Simulation summary

## Ag3Te2 [P-421m], (001) surface, 20.5 Å film
PBEsol results
γ_surf: 0.30 J/m2

## CrRh2Te4(110) surface [C2/m, monoclinic], 7.5 Å thick film
PBEsol results
γ_surf: 0.78 J/m2

## Ti2Rh6B(111) surface [Fm-3m, cubic], 4.5 Å thick film
BLYP results
remark: doubtful: it includes the strain energy of another functional's geometry
γ_surf: 1.75 J/m2

## Ni2Sn(11-20) surface [P63/mmc, hexagonal], 8.5 Å thick film
r2SCAN results
γ_surf: 1.29 J/m2